First-principles data

| Crystal | Space group | Method | Remark | Formation energy per atom [eV per atom] |
|---|---|---|---|---|
| TiW5Al2 | P-4m2 | vdW-DF2 | - | -0.1 |
| CaMgHg<sub>2</sub>Al<sub>2</sub> | P-3m1, No. 164 | r²SCAN | - | -0.3 |
| K3MgZn2As3O12 | C2 | SevenNet-l3i5 (machine-learned potential) | - | -1.7 |
| CuGaSiSe<sub>4</sub> | Aem2, No. 39 | GGA-PBEsol | - | -0.4 |
| BaPdLiGa | R3m | r²SCAN | - | -0.5 |
| CsCl-type CdLa | - | r²SCAN | - | -0.4 |
| MgPt<sub>2</sub>Si<sub>2</sub> | Cmcm, No. 63 | r2SCAN-L | doubtful: it includes the strain energy of another functional's geometry | -0.6 |
| VPtS<sub>4</sub> | P2/m, No. 10 | rev-vdW-DF2 | - | -0.6 |